compound & space group & system & method & result \\
\hline
cubic Gd$_4$Si$_3$ & I$\bar{4}$3d & - & r2SCAN, with independent particles & imaginary refractive index k of the film at 248 nm 1.94; Re(ñ) of the film at 248 nm 1.96 \\
hexagonal VS & P6$_3$/mmc & temperature: 300, mass of: S, mass: 139.0 & Boltzmann equation in r2SCAN, with S's mass set to 139 & mean phonon Γ/ω at 300 K (r2SCAN BTE, atomic mass of one species altered) 0.57 %; off-diagonal share of the phonon thermal conductivity at 300 K from r2SCAN Boltzmann transport with one atomic species assigned a different mass 0.46 %; Γ$_{4ph}$/Γ$_{total}$ of heat-carrying phonons at 300 K (r2SCAN, BTE, mass of one element changed) 9.1 %; phonon MFP at 50% κ$_L$ accumulation at 300 K from the r2SCAN BTE with the atomic mass of one element modified 40.9 nm \\
Mn3Fe3(PO4)4 & P-1 & - & r2SCAN & bulk modulus K 88 GPa \\
tetragonal Sc$_2$O & I4$_1$/amd & - & r2SCAN & E$_f$ -2.14 eV atom⁻¹ \\
Cu2MgSiSeS3 & Cm & - & r2SCAN & ρ$_{calc}$ 3.80 g/cm^3; energy relative to competing phases 16 meV/atom \\
monoclinic Ba2LaRuO6 & #12 & - & HSE06, on the structure from r2SCAN, of the electrons alone, at long wavelengths & n$_{max}$ − n$_{min}$ 0.011; optical refractive index 2.234 \\
cubic ordered Mg$_{0.75}$Hg$_{0.25}$Te & P$\bar{4}$3m & - & r2SCAN+rVV10 & ρ$_{calc}$ 4.83 g/cm^3; energy relative to competing phases 10 meV/atom; atomisation energy per atom 2.81 eV atom⁻¹ \\
LiMg3Pb2 & Pn-3m & - & r2SCAN & r2SCAN electron-phonon resistivity at 300 K in the lowest-resistivity direction 35.71 micro-ohm cm; maximum-to-minimum directional resistivity ratio from the r²SCAN functional 1.00; Ziman resistivity ρ$_e$-ph at T = 77 K (r²SCAN) 5.95 micro-ohm cm; phonon-limited (1/ρ)(dρ/dT) at T = 300 K 0.363 % per K; Drude momentum relaxation time at T = 300 K calculated with r²SCAN 8.7 fs; r2SCAN plasma frequency 3.96 eV \\
MgTi2Te4 & C2/m & - & r2SCAN & shear modulus μ 28 GPa; Young's modulus 69 GPa \\
monoclinic Fe$_4$GeAs$_3$ & Pm & - & r2SCAN & ρ$_{calc}$ 7.74 g/cm^3; energy relative to competing phases 59 meV/atom; atomisation energy per atom 3.94 eV atom⁻¹; DOS at the Fermi level 0.49 per eV per atom \\
monoclinic ordered GaSe$_{0.75}$S$_{0.25}$ & P2$_1$/m & - & r2SCAN+rVV10 & E$_f$ -0.69 eV atom⁻¹ \\
ilmenite NaSbO$_3$ & R$\bar{3}$ & temperature: 300, mass of: Na, mass: 6.9 & Boltzmann equation in r2SCAN+rVV10, with Na's mass set to 6.9 & κ$_l$,avg (300 K, BTE, r2SCAN, mass of one element modified) 14.96 W/(m·K); maximum directional κ$_L$ at 300 K from the r2SCAN phonon Boltzmann transport equation with one element's mass modified 20.17 W/(m·K); smallest principal component of the lattice thermal conductivity tensor at 300 K from the Boltzmann transport equation with r²SCAN and a modified mass for one element 4.55 W/(m·K); κ$_L$,max/κ$_L$,min at 300 K (r²SCAN, BTE, mass of one element modified) 4.43; direction-averaged κ$_L$ at 300 K without isotope scattering (r2SCAN phonon BTE, modified atomic mass for one element) 15.05 W/(m·K); mean phonon Γ/ω at 300 K (r2SCAN BTE, atomic mass of one species altered) 1.28 % \\
rhombohedral FeZrF$_6$ & R$\bar{3}$ & - & r2SCAN & calculated energy band gap 1.18 eV \\
Zr4NbC5 & C2/m & - & r2SCAN & line resistivity at 8 nm linewidth and 300 K (square cross-section, r2SCAN) 42.1 micro-ohm cm \\
rhombohedral Ru$_5$Rh$_4$ & R$\bar{3}$m & - & r2SCAN+rVV10 & shear modulus μ 187 GPa; Young's modulus 469 GPa \\
monoclinic Mg$_3$TeSe$_2$ & Cc & - & AMSET without the carriers' screening of phonons (r2SCAN's bands fitted to HSE06's, with spin-orbit coupling) & fraction of hole scattering due to polar phonons in the pure crystal at 600 K 86 %; thermoelectric power factor (PF) anisotropy ratio, best/worst axis, with hole doping optimized for the best axis (AMSET, T = 600 K) 3.3; AMSET best-axis power factor S²σ at optimal hole doping at 600 K 5.9 μW/(cm K²); σ (p = 10¹⁹ cm⁻³, 600 K, AMSET) 3 S/cm; AMSET-calculated mobility at 600 K for a hole concentration of 10¹⁹ cm⁻³ 2 cm² V⁻¹ s⁻¹ \\